Calculated properties

## Ga1 Nb1 O4 (#13)
GW (G0W0@r2SCAN) results
calculated Eg (direct): 4.95 eV
quasiparticle weight at the valence band maximum: 0.75
quasi-particle pole strength at the conduction band bottom: 0.80
calculated band gap including spin-orbit coupling: 4.92 eV
calculated direct band gap with SOC: 4.95 eV

## Al2 Ir3 Zn1 (#123)
DFT-r2SCAN results
real dielectric function ε1(633 nm): 2.5
imaginary part of the dielectric constant at a wavelength of 633 nm: 13

## Sr4RhCu3 (Pmm2)
DFT-r2SCAN results
principal component of the electric field gradient at the rhodium site: 3.28 ×10²¹ V/m²
Rh-site field-gradient asymmetry parameter: 0.14

## Mn1 Mo2 O8 (#2)
DFT-HSE06 results
maximum absolute site-projected moment within Mn spheres: 2.60 Bohr magnetons